First-principles data

- Pt$_{2}$Al$_{3}$ (P-3m1), free-standing 1.17 nm thick (10-10) film, 10 atomic layers, both faces Al-terminated: PBEsol on rescaled r2SCAN geometries density of states at the Fermi level 0.161 states/(eV atom)
- amorphous indium gallium zinc oxide with an atomic ratio of In:Ga:Zn = 1:4:1, hydroxyl's O at interstitial H (charge +1): LAK ΔSCF on r2SCAN geometries (remark: a learned potential made the glass; without the cell's charged background, about 0.2 eV higher per unit of positive charge; some sites include a lasting rearrangement of the glass) chemical shift of the O 1s binding energy with respect to its average in the defect-free film, averaged over the 3 O atoms bound to 1 In and 2 Ga 1.57 eV, mean shift in O 1s core-electron binding energy (ΔCEBE) across the 4 sites whose first coordination shell is 1 In, 1 Ga and 1 Zn, measured from the O average in the defect-free film 1.64 eV
- hydroxylated α-Al$_{2}$O$_{3}$(1-102) with 4.1 μ1-OH and 4.1 bridging OH per nm², ordered monolayer of the aminosilane C10H17NSi (O-H* + R-SiMe2(NMe2) → O-SiMe2R* + HNMe2, R = phenyl): r2SCAN+rVV10 on rev-vdW-DF2 geometries (remark: not checked against measurements; a small difference, which magnifies errors) differential reaction energy per molecule from 2.05 to 2.74 molecules/nm² (negative = favorable) -0.4 eV
- solid Cr(C7H5F3)(C7H5N) (C7H5F3 has SMILES FC(F)(F)c1ccccc1, C7H5N has SMILES N#Cc1ccccc1), molecular crystal, space group P21/c, 4 formula units per primitive cell: rev-vdW-DF2 (remark: this method missed its lab check on differences between like compounds) ΔZPE of sublimation -2.9 kJ mol⁻¹
- Rh (Fm-3m), F off-centre on a vacant Rh site, 108-site supercell: DFT-r2SCAN partial charge on fluorine from Bader analysis -0.68 e, shortest F-Rh interatomic distance 2.31 Å, F off-site displacement 0.52 Å, number of atoms in the first coordination shell around F 3, relaxation volume ΔV$_{rel}$ -1.0 Å³, minimum principal value of the elastic dipole tensor P$_{ij}$ -3.1 eV
- unpassivated θ-TaN(0001), Ta-terminated, ordered monolayer of the phosphonic acid C18H39O3P (R-PO(OH)2 → RPO3H* + ½ H2, R = octadecyl), 3.36 molecules per nm², 1 per cell: BEEF-vdW on rev-vdW-DF2 geometries (remark: not checked against measurements; the uncoated surface has a lower, rebuilt form; a packing that reacted further is lower, so the layer may not last) reaction energy per molecule relative to the uncoated surface and gas-phase molecules (negative = favorable) -3.72 eV
- freestanding rutile-type TiO$_{2}$ (P42/mnm) nanosheet with (110) faces and a thickness of 6 cation layers, 2×1 cell, bare, doped with 1 N for O and 1 F for O per 38 Å² cell, dopants in the second cation layer: r2SCAN on r2SCAN+rVV10 geometries (remark: the same calculation in r2SCAN+rVV10 missed its lab check) dopant E$_{seg}$ vs. mid-film position (favorable if negative) 0.052 eV per N
- pristine Al(111), Si atom (bonded to 3 H and N) of intact adsorbed SiH3(NMe2), coverage 0.91 per nm²: r2SCAN+rVV10 distance from Si to its nearest bonded H neighbour 1.48 Å, max. Si-H bond distance 1.49 Å, bonded Si–N distance 1.80 Å, height h above the top non-H atom of the adsorbate-free slab 3.4 Å
- amorphous indium gallium zinc oxide with an atomic ratio of In:Ga:Zn = 3:2:1, O atom (of a hydroxyl; neighbours Ga at 1.88 Å (which has 4 O), Zn at 2.07 Å (5 O); H at 0.969 Å; 0.97 Å from the defect) at interstitial H (charge +1; as a hydroxyl; nearest metals Ga at 2.4 Å, Zn at 2.5 Å, Ga at 2.8 Å, Zn at 2.9 Å and Ga at 3.1 Å), 1 eV broadening, energy scale calibrated to ZnO's measured peak: r2SCAN with half a core hole (remark: not checked against measurements; a learned potential made the glass) absorption cross-section at the only O K-edge peak 1.25 Mb
- substitutional Mo on the Si site 0.5 Å below the Si/Ti-terminated C54-TiSi$_{2}$(131) surface, axes a < b < c: r2SCAN+rVV10 on rescaled rev-vdW-DF2 geometries (remark: the same calculation in rev-vdW-DF2 missed its lab check on pure metals) substitution energy E$_{sub}$ (Mo on the Si site, elemental solid reference states) 0.79 eV, E$_{seg}$ (vs. equivalent site 4.6 Å deep, negative when this site is preferred) -0.96 eV
- iridium (Ir) (Fm-3m), dissolved Cd: optB86b-vdW on r2SCAN geometries (remark: the same calculation in r2SCAN missed its lab check on differences between solutes) equilibrium activation enthalpy of vacancy-assisted diffusion, with its most stable site as the zero of energy 4.02 eV
- α-cristobalite SiO$_{2}$(101) slab terminated by 2.4 Me3SiO and 2.4 OH groups per nm² of surface, C atom (in a molecule with no bond to the surface; bonded to 2 H, C and P) of intact adsorbed BuPO3H2, coverage 0.61 per nm²: PBEsol ΔSCF on r2SCAN+rVV10 geometries (remark: not checked against measurements; one of several forms of this termination) core-level C 1s binding-energy shift (relative to C bonded to 2 H, C and P in gaseous BuPO3H2) -0.94 eV
- monoclinic hafnia, Nb$_{\mathrm{Hf}}$-Sr$_{\mathrm{Hf}}$ pair, in its lowest form at each charge: DFT-HSE06 (remark: the pair may not be bound; not checked against measurements) ε(3−/2−) − E$_{v}$ 5.06 eV, pressure coefficient of the (-2/-3) transition level relative to the valence band maximum 31 meV/GPa, pressure coefficient of the energy separation from the (-2/-3) level up to the CBM -30 meV/GPa
- amorphous indium gallium zinc oxide with an atomic ratio of In:Ga:Zn = 1:3:6, Ga atom (bonded to 4 O; 3.11 Å from the defect) at an O vacancy (charge +2; the missing O was bonded to 1 Ga and 3 Zn; nearest metals Zn at 2.2 Å, Ga at 2.3 Å, Zn at 2.5 Å, Zn at 2.6 Å and Ga at 3.1 Å): HSE06 on r2SCAN geometries (remark: such values missed their lab check; a learned potential made the glass; includes a lasting rearrangement of the glass) C_Q(⁷¹Ga) -19.0 MHz
- polar o-phase (Pca21) Hf$_{0.5}$Zr$_{0.5}$O$_{2}$ (111) film with 10 layers of metal ions and vacuum on both sides, polar axis c, Hf and Zr in alternate planes, with 1 × (F⁻ added on the positive face and O replaced by F on the negative face) per 45 Å² cell: r2SCAN+rVV10 (remark: not checked against measurements) d_1,2 (cation layers numbered from the P+ surface) 2.954 Å, d_2,3 (cation layers numbered from the P+ surface) 2.943 Å, d_3,4 (cation layers numbered from the P+ surface) 2.946 Å, d_4,5 (cation layers numbered from the P+ surface) 2.947 Å, d_5,6 (cation layers numbered from the P+ surface) 2.947 Å, d_6,7 (cation layers numbered from the P+ surface) 2.948 Å
- polar o-phase (Pca21) ZrO$_{2}$ (011) film with 8 layers of metal ions and vacuum on both sides, polar axis c, with 1 × (OH⁻ added on the positive face and H⁺ added on the negative face) per 38 Å² cell: LDA on r2SCAN+rVV10 geometries (remark: not checked against measurements; the bare film is only metastable) formation energy per pair of surface charges from the clean film and H$_{2}$O (negative when energetically favoured) -2.794 eV